Simulation summary

We ran SevenNet-l3i5 (machine-learned potential) on NiCuAl (No. 38) and found that its lowest optical phonon at the zone centre (negative if imaginary) is 70.68 cm⁻¹.

We ran HSE03 on Rh2Cu3 (No. 166) ((0001) plane strained biaxially by +1%) and found that its volume is 13 Å³ per atom.

When CsRbAgSb (No. 40) ((001) plane strained biaxially by +1.5%) is calculated with r2SCAN, the static dielectric constant is 11.

We ran PBEsol+U on ordered Cd0.5Hg0.25Zn0.25Te (No. 156) (+6.75% [0001]/[11-20] shear strain) (remark: doubtful: the gap is so narrow that the bands may be crossed or inverted) and found that its computed smallest direct gap is 0.149 eV.

We ran PBEsol on CuAl2AsSe2 (I-4m2) and found that its volume is 22 Å³ per atom.

We ran MACE-MPA-0 (machine-learned potential) on ZnCd5S4Te2 (No. 1) and found that its bulk modulus is 45 GPa.

We ran HSE06 on HfC2 (No. 191) and found that its density of states within about 0.2 eV of the Fermi level is 0.229 states/eV per atom and its mean Fermi velocity is 10.25 10⁵ m/s.

We ran mBEEF on zinc-blende beryllium sulfide ((110) plane strained biaxially by -1%) and found that its volume is 14 Å³ per atom.